Simulation summary

crystal	system	method	remark	result
amorphous O₆₆.₆₇Hf₃₃.₃₃	Co at an interstitial site (Coᵢ), average over sites	DFT-HSE06	this method missed its lab check; a learned potential made the glass	Et − EV, vertical transition +1 → +2 2.20 eV; E_CBM − ε_vert(+1→+2) 3.45 eV; Et − EV, vertical transition 0 → +1 3.31 eV; E_CBM − ε_vert(0→+1) 2.34 eV
amorphous ZrSiO4	O vacancy, mean over sites	DFT-HSE06	this method missed its lab check; a learned potential made the glass; only 2 of 6 sites gave a value	Et − EV, vertical transition 0 → -1 5.85 eV; E_CBM − ε_vert(0→-1) -0.20 eV
amorphous O₆₀In₄₀	C dopant on an O site (C_O), average over sites	DFT-HSE06	this method missed its lab check; a learned potential made the glass; only 3 of 6 sites gave a value	Et − EV, vertical transition 0 → +1 1.33 eV; E_CBM − ε_vert(0→+1) 0.74 eV; Et − EV, vertical transition -1 → 0 1.15 eV; E_CBM − ε_vert(-1→0) 0.99 eV
amorphous HfSiO4	interstitial C, mean over sites	DFT-HSE06	this method missed its lab check; a learned potential made the glass	Et − EV, vertical transition 0 → +1 1.10 eV; E_CBM − ε_vert(0→+1) 4.84 eV; Et − EV, vertical transition -1 → 0 1.79 eV; E_CBM − ε_vert(-1→0) 4.15 eV; Et − EV, vertical transition -1 → -2 5.61 eV; E_CBM − ε_vert(-1→-2) 0.33 eV
amorphous Al2O3	interstitial Zn, mean over sites	DFT-HSE06	this method missed its lab check; a learned potential made the glass; only 1 of 6 sites gave a value	Et − EV, vertical transition +2 → +1 4.62 eV; E_CBM − ε_vert(+2→+1) 0.82 eV
amorphous N₅₇.₁₄Si₄₂.₈₆	Cu dopant on a Si site (Cu_Si), average over sites	DFT-HSE06	this method missed its lab check in oxides; a learned potential made the glass	Et − EV, vertical transition 0 → -1 2.31 eV; E_CBM − ε_vert(0→-1) 1.96 eV; Et − EV, vertical transition -1 → -2 2.26 eV; E_CBM − ε_vert(-1→-2) 1.95 eV; Et − EV, vertical transition -2 → -1 0.89 eV; E_CBM − ε_vert(-2→-1) 3.38 eV
amorphous O₄₅.₄₅Si₃₆.₃₆N₁₈.₁₈	F dopant on an O site (F_O), average over sites	DFT-HSE06	this method missed its lab check in oxides; a learned potential made the glass; HSE06 spreads holes too much in silica; only 1 of 6 sites gave a value	Et − EV, vertical transition -1 → 0 0.29 eV; E_CBM − ε_vert(-1→0) 5.03 eV
amorphous Si₄₀N₄₀O₂₀	Ti dopant on a Si site (Ti_Si), average over sites	DFT-HSE06	this method missed its lab check in oxides; a learned potential made the glass	Et − EV, vertical transition 0 → -1 4.00 eV; E_CBM − ε_vert(0→-1) 0.69 eV; Et − EV, vertical transition -1 → 0 1.80 eV; E_CBM − ε_vert(-1→0) 2.89 eV; Et − EV, vertical transition -2 → -1 2.58 eV; E_CBM − ε_vert(-2→-1) 2.20 eV